crystal & case & method & remark & result \\
\hline
a 6-atom Mo cluster on TiN(111), with a full layer of O in the places of the next N & lowest form found, unreacted with the surface & DFT-PBEsol & the same calculation in r2SCAN+rVV10 missed its lab check; an idealized termination & binding energy per atom relative to isolated adatoms (positive = bound) 0.72 eV; dissociation energy for loss of one atom as an isolated adatom 1.48 eV; E$_{form}$ per atom (vs. bulk metal) 2.41 eV; binding energy per atom relative to free atoms (positive = bound) 4.71 eV; fragmentation energy, N → 4 + 2 atoms, both fragments adsorbed 2.86 eV; fragmentation energy, N → 3 + 3 atoms, both fragments adsorbed 3.33 eV \\
a 3-atom Sb cluster on monolayer MoS2 & lowest form found, unreacted with the surface & r2SCAN+rVV10 & this method missed its lab check & binding energy per atom relative to isolated adatoms (positive = bound) 1.67 eV; dissociation energy for loss of one atom as an isolated adatom 2.38 eV; binding energy per atom relative to free atoms (positive = bound) 1.94 eV \\
a 4-atom Ru cluster on W(110) & lowest form found, unreacted with the surface & r2SCAN+rVV10 & this method missed its lab check & binding energy per atom relative to isolated adatoms (positive = bound) 0.04 eV; dissociation energy for loss of one atom as an isolated adatom 0.11 eV; E$_{form}$ per atom (vs. bulk metal) 0.02 eV; binding energy per atom relative to free atoms (positive = bound) 6.65 eV; fragmentation energy, N → 2 + 2 atoms, both fragments adsorbed 0.44 eV \\
TaC(100)-supported Ir_2 cluster (bare support) & lowest-energy geometry found, no chemical reaction with the support & RPBE & the same calculation in r2SCAN+rVV10 missed its lab check & binding energy per atom relative to isolated adatoms (positive = bound) 0.42 eV; dissociation energy for loss of one atom as an isolated adatom 0.84 eV; E$_{form}$ per atom (vs. bulk metal) 1.11 eV; binding energy per atom relative to free atoms (positive = bound) 5.42 eV \\